DFT results

GaBiSb<sub>2</sub>Se<sub>6</sub> [P1, no. 1] ((1+1) SL) was studied in PBE, where its D<sub>calc</sub> equals 4.970 g/cm³, its mean NN distance equals 2.543 Å, its lattice constant a equals 6.526 Å, its cell length b equals 7.246 Å, its cell length c equals 7.791 Å and its Bi–neighbour distance averaged over the 3 closest atoms equals 2.771 Å. Within PET-OMat-S (machine-learned potential), Cu<sub>2</sub>MnSnSe<sub>2</sub>S<sub>2</sub> [Fmm2, no. 42] ((1+1) SL) is found to have a volume of 22 Å³/atom. NbWAl<sub>10</sub> [P321, no. 150] ((2+2) SL) was studied in PBEsol (remark: doubtful), where its DOS within ~0.4 eV of E<sub>F</sub> equals 0.309 states/eV per atom. AlGaN<sub>2</sub> [P-4m2, no. 115] ((2+2) SL) was studied in r2SCAN, where its electron effective mass equals 0.25 mₑ. Within PBE+D3(BJ), a 2D form of MnBi<sub>2</sub>Te<sub>4</sub> (bilayer, 0° twist, Te over deeper-lying Te) is found to have a valence band maximum below the vacuum level of 4.5 eV. ZrSnSe<sub>2</sub>S<sub>2</sub> [P2/m, no. 10] ((2+2) SL) was studied in LDA, where its volume equals 23 Å³/atom. A sheet of InGaS2 (two layers, turned 180°, S over a hollow) was studied in HSE06 (remark: doubtful), where its electron affinity equals 4.5 eV. A sheet of CoO2 (two layers, parallel, O over Co) was studied in LDA+U, where its computed band gap equals 0.9 eV.